Calculated properties

orthorhombic titanium disilicide [No. 70], freestanding 1.24-nm-thick (010)-oriented thin film, ordered fluorine adatoms on the upper surface at 4.9 per nm², 18 atomic planes, both surfaces ending in silicon and cut 0.72 Å above the nearest underlying titanium plane, axes a, b, c in order of increasing length by r²SCAN -> separation of atomic planes 1 and 2 from the top after relaxation 0.396 Å, separation of atomic planes 2 and 3 from the top after relaxation 0.989 Å, separation of atomic planes 3 and 4 from the top after relaxation 0.466 Å